DFT results

Formula & Symmetry & Method & Remark & ΔE$_{f}$ [eV atom⁻¹] & experiment \\
\hline
SnGeN$_{2}$ & P6$_{3}$/mmc & DFT-PBEsol & - & 0.33 & - \\
Pd$_{2}$KP$_{2}$ & I4/mmm & BEEF-vdW & - & -0.41 & - \\
Zn$_{3}$MgTe$_{4}$ & P-43m & DFT-HSE06 & - & -0.71 & - \\
Mn$_{2}$GeTe$_{4}$ & I-42m & DFT-r2SCAN & doubtful: it relaxed to a cell whose proportions differ from the given one's by over 8% & -0.35 & - \\
Sr$_{2}$SiO$_{4}$ & Fddd & DFT (LDA) & - & -3.37 & Sr2SiO4 (phase not stated): formation enthalpy -2304.5 kJ/mol, or -3.4121 eV/atom (298 K) \\
TiVWSi6 & Fmm2 & DFT (LDA) & - & -0.48 & - \\
GaIrO$_{4}$ & I4$_{1}$md & DFT-HSE06 & - & -1.13 & - \\
PtPdGe & P4/nmm & SevenNet-0 (machine-learned potential) & - & -0.46 & - \\
Cd$_{2}$MgBe$_{3}$Se$_{6}$ & C2 & TM & - & -0.70 & - \\
In$_{5}$P$_{3}$AsSb & R3m & AM05 & doubtful: it includes the strain energy of another functional's geometry & -0.15 & - \\
Zn$_{4}$HgS$_{2}$Se$_{3}$ & R3m & DFT-HSE06 & - & -0.76 & - \\
ZnAu$_{6}$Mo & P4/mmm & DFT (LDA) & doubtful: it includes the strain energy of another functional's geometry & 0.22 & - \\
Cu$_{2}$CsF$_{3}$ & Immm & DFT-HSE06 & - & -1.64 & - \\
AlPdSrSi$_{2}$ & I-4m2 & SevenNet-0 (machine-learned potential) & - & -0.60 & - \\
Al$_{6}$InP$_{4}$Sb$_{3}$ & Cm & vdW-DF-C09 & doubtful: it includes the strain energy of another functional's geometry & -0.31 & - \\
In$_{2}$SeCl$_{4}$ & I4/mmm & DFT-PBEsol & - & -0.58 & - \\
TiZnAl & Immm & SCAN & doubtful: it includes the strain energy of another functional's geometry & -0.40 & - \\
ZnCu2SnTe3Se & Cm & DFT-PBEsol & - & -0.21 & - \\
InZnMg$_{2}$ & Cmmm & DFT-HSE06 & doubtful: it includes the strain energy of another functional's geometry & -0.05 & - \\
CuNiCo & Imm2 & DFT-PBEsol & - & 0.09 & - \\
Cu$_{3}$Pt$_{4}$ & R3 & vdW-DF-cx & doubtful: it includes the strain energy of another functional's geometry & -0.11 & - \\
BePb2Zn2Te5 & R3m & DFT-PBEsol & - & -0.23 & - \\
Na2BiOF5 & I4mm & DFT-r2SCAN & - & -2.15 & - \\
MoSi2-type AlAu$_{2}$ & - & DFT (LDA) & - & -0.38 & AlAu2 (γ): formation enthalpy -104.7 kJ/mol \\